Computed values

Compound & Case & Method & Remark & Marcus-theory energy barrier to hole capture, initial charge -2 [eV] \\
\hline
beta-gallium sesquioxide & vacancy-N pair (V_Ga–N_O), CN(Ga site) = 4 O at 1.84 Å on average, CN(O site) = 3 Ga at 1.87 Å on average, total moment 1 μ_B in the -1 charge state and 0 μ_B in the -2 charge state, using the metastable structure of the -2 charge state & DD-r2SCAN & one charge is never the lowest (negative U); the host also self-traps holes; such barriers missed their lab check, and real ones can be far lower & 1.19 \\